First-principles data

V5Cr4Ni (space group P4/mmm) | r2SCAN | mean atomic volume 12.1 Å^3/atom
Ba2TiNbO6 (barium titanium niobium oxide) (space group Fm-3m), point defect Pb_Ti, 1 in 4 | HSE06 | density of states within about 0.4 eV of the Fermi energy 0.104 states/eV per atom
V2Pd3 intermetallic (space group Cmcm) | MACE-MPA-0 (machine-learned potential) | E_f -0.20 eV/atom
LiNbO3-type TiMgO3 (space group R3c), point defect In_Ti, 1 in 8 | PBEsol | calculated maximum bandgap in the neighbourhood of the Fermi energy 3.250 eV | calculated E_gap (HOMO-LUMO) 0.000 eV [measured: undoped TiMgO3 (geikielite, R-3): band gap = 3.7 eV]
MgAl2O4 (magnesium aluminum oxide) (space group Cmcm), point defect Ta_Al, 1 in 12 | PBEsol | substitution energy E_sub 4.86 eV
YMn2B2 (yttrium manganese boride) (space group I4/mmm) | LDA | density of states within about 0.2 eV of the Fermi energy 0.730 states/eV per atom | degree of spin polarisation around EF 34.51 % | maximum spin magnetic moment on a single atom 0.835 μB
MnBaPF (space group P4/nmm) | LDA+U | total magnetic moment per atom 1.23 μB/atom
SrMg2Rh2 intermetallic (space group I4/mmm), point defect Ca_Mg, 25% Ca | PBEsol+DMFT | maximum long-time d-shell magnetic moment in the paramagnetic phase 0.046 μB | largest instantaneous d-electron local moment 0.951 μB
NbAs2 (niobium arsenide) (space group C2/m), point defect Al_As (8-fold site), 1 in 24 | r2SCAN (remark: doubtful) | substitution energy E_sub 1.81 eV
BaAg2SiSTe3 (space group P1), Bi substituting for Te (site 3 of 3), 5.56% Bi | PBEsol (remark: doubtful) | total magnetic moment per cell 0.421 μB | maximum spin magnetic moment on a single atom 0.067 μB
AgInBi intermetallic (space group Immm), (100) slab, 8.3 Å film | r2SCAN | mean distance to the closest neighbouring atom 2.869 Å | distance between the top and bottom atomic planes of the slab 6.582 Å | minimum nearest-neighbour distance 2.798 Å
KTl2Br3 (potassium thallium bromide) (space group Immm) | mBEEF (remark: doubtful) | electron effective mass m* 0.54 m0